Simulation summary

1. wurtzite Al0.75Sc0.25N with substitutional Zn on 6.25% of cations, charge-compensated by N vacancies on 2.08% of the N sublattice, zero stress, one Al33Sc12Zn3N47 SQS supercell, coherent switching path through the planar layered-hexagonal structure: LDA (remark: not checked against measurements) switching barrier 85.3 meV per formula unit, energy of the reversed state relative to the start, with the dopants left in place 19.7 meV per formula unit
2. the gas-phase dissociative electron attachment e⁻ + Mo(PF3)5 → Mo(PF3)4 + PF3⁻: PBE0-D3(BJ)//ωB97X-D3(BJ) (remark: not checked against measurements) thermochemical threshold energy at 0 K 1.95 eV
3. bond scission of adsorbed Al(C2H5)2F that gives Al(C2H5)F* and C2H5* on the Al-terminated (100) surface of RuAl: rev-vdW-DF2 Al-C distance in the transition state (breaking bond) 3.43 Å, magnitude of the transition state's imaginary frequency (rigid slab) 38 cm-1, net Bader charge on the adsorbate in the transition state -1.54 e, zero-point correction to the forward barrier -0.02 eV
4. amorphous SiO2 with 4.1 OH/nm², reaction O-H* + MoO2Cl2 → O-MoO2Cl* + HCl at a full inhibitor layer of trimethoxy(phenyl)silane (bound by SiPh(OMe)3 + H* → SiC8H11O2* + CH4O; 2.1 per nm²), at a gas pressure of 10 Pa, in a 1.45 nm² simulation cell: transition-state theory on optB88-vdW//r²SCAN+rVV10 (remark: not checked against measurements; one patch of a glass that a learned potential made; the slab has a lower form; with estimated vibrations) log10 of the net rate per site in s⁻¹, ignoring competing reactions (250 °C) 1.3, log10 of the net rate per site in s⁻¹, ignoring competing reactions (400 °C) 0.8, log10 of the net rate per site in s⁻¹, ignoring competing reactions (550 °C) 0.5